Computed values

## Ti₃Al (trititanium aluminide) (space group I4/mmm), Pb_Al center, 1 out of 9
r2SCAN+SOC results
average DOS within approximately ±0.4 eV of the Fermi level: 1.000 states/eV per atom

## V2Pd (space group P4/nmm), neutral N interstitial, 24-atom cell
GGA-PBEsol results
average DOS within approximately ±0.4 eV of the Fermi level: 0.846 states/eV per atom

## In₅GeSeS₃ (space group Cm)
GGA-PBEsol results
average DOS within approximately ±0.4 eV of the Fermi level: 0.262 states/eV per atom

## Ta₄Ni₃ (space group Cmmm), Ni_Ta[0] center (14-fold site), supercell size: 28 atoms
GGA-PBEsol results
average DOS within approximately ±0.4 eV of the Fermi level: 0.895 states/eV per atom

## Sc₅Ni₂Bi (space group I4/mcm), V_Ni[0] center, supercell size: 32 atoms
GGA-PBEsol results
average DOS within approximately ±0.4 eV of the Fermi level: 1.159 states/eV per atom

## Ca₂RhNi₃Sb₄ (space group P4̄m2), Sb_Ca[0] center, supercell size: 30 atoms
r²SCAN results
average DOS within approximately ±0.4 eV of the Fermi level: 0.534 states/eV per atom

## Nb₃C₂ (space group R3̄c)
HISS results
average DOS within approximately ±0.4 eV of the Fermi level: 0.350 states/eV per atom

## SrMg₃Cu₈ (space group P3m1), Cd_Mg center (next to 12 Cu and 4 Mg), 1 out of 9
mBEEF results
average DOS within approximately ±0.4 eV of the Fermi level: 0.325 states/eV per atom

## MoPd5 (space group Cmmm), neutral Pd-on-Mo antisite, 36-atom cell
r²SCAN results
average DOS within approximately ±0.4 eV of the Fermi level: 0.891 states/eV per atom

## MgZr₆N (space group P1̄), Nb_Zr center (14-fold site), 1 out of 18
GGA-PBEsol results
average DOS within approximately ±0.4 eV of the Fermi level: 0.974 states/eV per atom

## Pt₂BiSbAs₂ (space group P2₁)
LDA results
average DOS within approximately ±0.4 eV of the Fermi level: 0.179 states/eV per atom
mixing energy relative to PtSbAs and PtBiAs in the P213 structure: 6.979 meV/atom

## ordered Y₂Co₂In₀.₅Ga₀.₅ (space group C2)
r2SCAN+rVV10 results
average DOS within approximately ±0.4 eV of the Fermi level: 0.794 states/eV per atom
DOS spin polarization near EF: -25.27 %
largest atomic spin magnetic moment: 0.977 Bohr magnetons
mixing energy relative to Y₂Co₂Ga and Y₂Co₂In in the C2/c structure: 5.402 meV/atom

## HfPt2Ni (space group P4/mmm)
HSE results
average DOS within approximately ±0.4 eV of the Fermi level: 0.175 states/eV per atom

## C15 TiCo₂ (space group Fd3̄m), Ba_Ti center, 1 out of 8
HSE results
average DOS within approximately ±0.4 eV of the Fermi level: 0.792 states/eV per atom

## ZrTi₅N (space group Cm)
BEEF-vdW results
average DOS within approximately ±0.4 eV of the Fermi level: 1.062 states/eV per atom
mixing energy relative to Zr₆N and Ti₆N in the P3̄1m structure: 26.71 meV/atom

## Lu₂Ru₂O₇ (space group Fd3̄m), Mo_Ru center, 1 out of 8
r²SCAN results
average DOS within approximately ±0.4 eV of the Fermi level: 0.220 states/eV per atom
DOS spin polarization near EF: -89.92 %
net spin magnetic moment per cell: 14 Bohr magnetons
largest atomic spin magnetic moment: 1.301 Bohr magnetons